- Mo3Si in Pm-3n, cubic, Sb impurity, chemical potentials bounded by the elemental phases or spontaneous vacancy formation, competing compounds not considered: RPBE on r2SCAN geometries (remark: not checked against measurements) Q_int (equilibrium, Mo-rich, from the most stable site) 9.52 eV, Q_int (equilibrium, Si-rich, from the most stable site) 8.29 eV
- amorphous Al2O3 surface with OH at an areal density of 7.2 nm⁻², O atom (bonded to S) of intact adsorbed MeSO3H, surface coverage 0.90 nm⁻²: HSE06 ΔSCF on r2SCAN+rVV10 geometries (remark: not checked against measurements; one small patch, and a learned potential made the glass; the surface is metastable, as it has a lower form; at best metastable, as a reacted form is lower) core-level O 1s binding-energy shift (relative to O bonded to S in gaseous MeSO3H, 1.43 Å from its heavy neighbour) -0.75 eV
- transition state in the aqueous cleavage of the Si-Si bond of SiH(OSiH3)2-SiH3 (a cluster model of silicon's native oxide) by acid hydrolysis with H3O⁺, 3 further explicit waters, etchant at 1 mol/L, direct path with no adduct; at this point: Si-O forms, Si-Si breaks and 2 H transfers: B3LYP-D4/C-PCM internuclear distance of the scissile Si–Si bond to the leaving group 2.950 Å, absolute value of the imaginary frequency 233 cm⁻¹, silicon–oxygen separation along the forming bond 1.801 Å, forming bond–leaving group bond angle 169 degrees
- the intermediate in the aqueous cleavage of the Si-B bond of SiH2(OH)-BH3⁻ (a cluster model of boron-doped silicon) by NH2O⁻, 3 further explicit waters, etchant at 1 mol/L, direct path with no adduct; at this point: with the bond whole: ωB97M-V/SMD//B3LYP-D4 (remark: continuum solvation is poor at so high a charge) Wiberg bond order (WBO) of the silicon–boron bond to the leaving group 0.24, IAO partial charge of the central Si 1.23 e, IAO-derived partial atomic charge on the B being displaced -0.34 e
- an intermediate of the gas-phase ligand exchange Ta((CH3)3CN)(N(CH3)2)3 + SiH2I2 → Ta((CH3)3CN)(N(CH3)2)2I + SiH2IN(CH3)2, singlet, with both the old and the new bonds: PBE0-D3(BJ)//ωB97X-D3(BJ) (remark: not checked against measurements) enthalpy relative to the separated reactants at 298 K -41.9 kJ/mol
- monoclinic HfO2 in P21/c, monoclinic, complex of fluorine substituting for oxygen and zirconium substituting for hafnium, charge 0, spin 1/2, on the O site with 3 Hf at a mean 2.08 Å, about C1 symmetry, nucleus: Hf with 7 O at 2.06 to 2.24 Å, 3.36 Å from the atom with the most spin: DD-PBE0 on HSE06 geometries (remark: hardly checked against measurements for such a metal; the isotropic part lacks core polarization) isotropic hyperfine coupling constant of ¹⁷⁷Hf -8.33 MHz, axial part (A∥ − A_iso)/2 of the ¹⁷⁷Hf hyperfine tensor 2.14 MHz
- F-43m phase of BP with Ge-for-B substitution at 6.25% of the B positions (doping level 2.7×10²¹ cm⁻³), periodic charge-neutral doping, pristine r2SCAN lattice constants, SOC not included: r²SCAN (remark: the same calculation in HSE06 missed its lab check) calculated doping-induced change in the separation of the host-like conduction and valence band edges -0.180 eV
- (110) surface of tungsten with a 2×1 superstructure of oxygen in threefold hollows at half-monolayer coverage, S atom (in SH; bonded to H, and to 3 W of the surface) of the adsorbed product of the step H2S → SH* + H* (H2S dissociates at a bond to H), surface coverage 0.88 nm⁻²: RPBE ΔSCF on r2SCAN+rVV10 geometries (remark: its lab check passed, but had no case like this; the product may have lower forms) S 2p3/2 core-level binding energy relative to E_F (calibrated against one experimental peak) 162.40 eV